Calculated properties

With HSE, we obtain for a Bi_{Se} center (6-fold site) in a sheet of ordered Sb2S0.5SeTe1.5 (1 in 4) a calculated gap between filled and empty levels of 0.000 eV.
Calculations on a Va_{S}× center (site 2 of 5) in Hf3S5Se [P3m1] (36-atom cell) with PBE+D3(BJ) (remark: doubtful: the moment doesn't fit the electron count, so bands are partly filled on this k-mesh) yield a calculated gap between filled and empty levels of 0.000 eV.
With GGA-PBEsol, we obtain for Fe substituting for Zn (site 2 of 2) in MgZn4O5 [Imm2] (25% Fe) (remark: doubtful: the moment doesn't fit the electron count, so bands are partly filled on this k-mesh) a calculated gap between filled and empty levels of 0.000 eV.
Calculations on a Li_{i}× center in ordered InSe0.75S0.25 [P3m1] (32-atom cell) with DFT-LDA yield a calculated gap between filled and empty levels of 0.000 eV.
Calculations on a Bi_{Se} center (site 2 of 2) in KSbSe2 [P2/c] (1 in 16) with B3LYP yield a calculated gap between filled and empty levels of 1.354 eV, a net spin moment of the cell of 1 μB and a largest spin moment on one atom of 0.526 μB.
Calculations on a B_{C} center (site 3 of 5) in ordered Sn0.2Si0.8C [Cm] (1 in 15) with GGA-PBEsol yield a calculated gap between filled and empty levels of 0.000 eV and a calculated widest gap near the Fermi level of 0.202 eV.
Calculations on a Bi_{S} center (site 3 of 5) in Zn3Cd3S5Se [P3m1] (1 in 15) with GGA-PBE (remark: doubtful: the moment doesn't fit the electron count, so bands are partly filled on this k-mesh) yield a calculated gap between filled and empty levels of 0.000 eV.
With GGA-PBEsol, we obtain for In substituting for Cd (site 3 of 6) in Cd6Se5Te [P3m1] (1 in 18) (remark: doubtful: the moment doesn't fit the electron count, so bands are partly filled on this k-mesh) a calculated gap between filled and empty levels of 0.000 eV.
With HSE, we obtain for a Te_{Cl} center in H4CoO2Cl2 [C2/m] (12.5% Te) a calculated gap between filled and empty levels of 1.310 eV, a net spin moment of the cell of 11 μB and a largest spin moment on one atom of 2.703 μB.
With DFT-LDA, we obtain for ordered Sn0.5Ge0.5Sb2Te4 [C2/m] a calculated gap between filled and empty levels of 0.167 eV.
Calculations on a P_{Se} center in a sheet of molybdenum diselenide (7.14% P) with GGA-PBEsol yield a calculated gap between filled and empty levels of 0.085 eV.
With GGA-PBEsol, we obtain for Sb substituting for S in Pb3S2Se [P-3m1] (1 in 8) a calculated gap between filled and empty levels of 0.000 eV.
With GGA-PBEsol, we obtain for ordered Cd0.8Hg0.2Te [Cm] a calculated gap between filled and empty levels of 0.041 eV.
Calculations on a P_{Se} center (site 2 of 3) in SnSSe [P3m1] (1 in 12) with HSE (remark: doubtful: the step to a band edge, which was taken from another method's bands, may not hold here) yield a calculated gap between filled and empty levels of 0.000 eV.
With GGA-PBEsol, we obtain for Ga substituting for Zn (site 1 of 5) in Zn5SSe2Te2 [Imm2] (20% Ga) a calculated gap between filled and empty levels of 0.000 eV.
Calculations on a Sn_{Hg}× center in SnHgNP [P3m1] (36-atom cell) with GGA-PBEsol yield a calculated gap between filled and empty levels of 0.000 eV.
Calculations on a N_{i}× center in rutile-type zirconia (24-atom cell) with HSE06@PBE yield a calculated gap between filled and empty levels of 3.032 eV, a net spin moment of the cell of 1 μB and a largest spin moment on one atom of 0.242 μB.
Calculations on a Li_{N}× center in beta-lithium nitride (24-atom cell) with GGA-PBEsol yield a calculated gap between filled and empty levels of 0.000 eV.
With PBE+D3(BJ), we obtain for Cl substituting for S (next to 3 Sn) in TiSnS4 [P-3m1] (6.25% Cl) a calculated gap between filled and empty levels of 0.000 eV.
With HSE, we obtain for a Va_{Zn}× center in SnZnS3 [R3c] (30-atom cell) a calculated gap between filled and empty levels of 0.000 eV.
With HSE, we obtain for P substituting for S (site 3 of 4) in HfZrS4 [P-3m1] (1 in 24) a calculated gap between filled and empty levels of 0.000 eV.
Calculations on GaSr6N5 [P63/mcm] with HSE06@PBE yield a calculated gap between filled and empty levels of 1.256 eV.
Calculations on a Va_{H}× center in monoclinic sodium hydroxide [P21/m] (24-atom cell) with HSE yield a calculated gap between filled and empty levels of 2.759 eV, a net spin moment of the cell of 1 μB and a largest spin moment on one atom of 0.730 μB.
With r2SCAN+D3(BJ), we obtain for a Bi_{S} center (site 2 of 5) in Hg5CdS5Se [P3m1] (20% Bi) a calculated gap between filled and empty levels of 0.000 eV.